- Cd4HgSeTe4 [#44], (100) slab, 9.1 Å thick: rev-vdW-DF2 ionization energy 5.44 eV
- Sr2AuBi [Fm-3m], (110) surface, 11.1 Å film: HSE06 hybrid DFT ionization energy 3.28 eV
- chalcopyrite CuGaSe2, (110) slab, 5.9 Å thick: PBEsol+D3 ionization energy 5.29 eV
- CaV2O6 [C2/c], (010) surface, 9.8 Å film: r2SCAN meta-GGA ionization energy 8.05 eV
- Sr4SbBr5 [#12], (010) slab, 6.9 Å thick: r2SCAN meta-GGA ionization energy 3.32 eV
- LiZnPO4 [#82], (100) slab, 7.1 Å thick: HSE06 hybrid DFT ionization energy 8.80 eV
- chalcopyrite BeGeAs2, (110) slab, 7.6 Å thick: TASK ionization energy 5.28 eV
- In3Ga2P5 [#44], (100) slab, 8.0 Å thick: HSE06 hybrid DFT ionization energy 5.72 eV
- SiGe [P21/m], (010) surface, 7.8 Å film, hydrogen-capped: r2SCAN meta-GGA ionization energy 4.70 eV
- Rb2CdF2Cl2 [#139], (100) slab, 6.9 Å thick: DFT (PBEsol) ionization energy 5.88 eV
- Tl2ReCl2Br4 [#12], (001) slab, 5.9 Å thick: optB88-vdW (remark: not the ground state) ionization energy 5.66 eV
- Mg2BrI3 [#6], two-dimensional (2D) nanosheet, 3 monolayers: rVV10 ionization energy 6.40 eV